First-principles data

HfIrCoIn (space group Imm2) by HISS => electronic DOS in a window of about ±0.4 eV centered on the Fermi energy 0.261 states/eV per atom, spin polarisation near the Fermi level 62.09 %, largest local spin magnetic moment μ_spin 1.707 μ_B
Ta₂TiSi₃C₆ (space group P3m1), neutral Si monovacancy (V_Si) (site 1 of 3), periodic cell with 36 atoms by PBEsol => electronic DOS in a window of about ±0.4 eV centered on the Fermi energy 0.377 states/eV per atom
HfMoN (space group P3m1), P-on-N substitution (P_N), on 1 of 9 sublattice sites by SCAN+rVV10 => electronic DOS in a window of about ±0.4 eV centered on the Fermi energy 0.402 states/eV per atom
CuAl2Se4 (space group I-42m) by LDA => electronic DOS in a window of about ±0.4 eV centered on the Fermi energy 0.450 states/eV per atom